Calculated properties

Fe3NiCo2 (space group Cmmm) | HSE (remark: doubtful: the cell isn't fully relaxed; without LO-TO splitting) | highest optical phonon frequency at Γ: 289 cm⁻¹
ordered Sn$_{0.5}$Ge$_{2.5}$N$_{4}$ (space group F$\bar{4}$3m, cubic), -0.8% biaxial strain in the (001) plane | r²SCAN (remark: without LO-TO splitting) | highest optical phonon frequency at Γ: 922 cm⁻¹
Sc$_{6}$P$_{3}$TeSe$_{2}$ (space group C2/m, monoclinic) | PET-MAD-S 1.6 (machine-learned potential) (remark: without LO-TO splitting) | highest optical phonon frequency at Γ: 355 cm⁻¹
Mn2AlB2 MAB phase (space group Cmmm), -2% uniaxial strain along [100] | r²SCAN (remark: without LO-TO splitting) | highest optical phonon frequency at Γ: 939 cm⁻¹
Sr$_{2}$PdAuN (space group P4/mmm, tetragonal) | GGA-PBEsol (remark: doubtful; without LO-TO splitting) | highest optical phonon frequency at Γ: 684 cm⁻¹
Zn$_{2}$SnS$_{4}$ (space group I$\bar{4}$, tetragonal), on the lattice of Zn2SnSe4 | r²SCAN (remark: without LO-TO splitting) | highest optical phonon frequency at Γ: 317 cm⁻¹
Cd2Hg2Se3Te (space group R3m) | PET-OMAD-S (machine-learned potential) (remark: without LO-TO splitting) | highest optical phonon frequency at Γ: 187 cm⁻¹
B$_{5}$N$_{4}$P (space group I$\bar{4}$, tetragonal) | GFN1-xTB (tight binding) (remark: without LO-TO splitting) | highest optical phonon frequency at Γ: 1059 cm⁻¹